Computed values

At the GFN1-xTB (tight binding) level, Mo1 Nb2 S8 Ti1 (#44) shows a density of electronic states g(E) within roughly 0.4 eV on either side of the Fermi level of 0.859 states/eV per atom.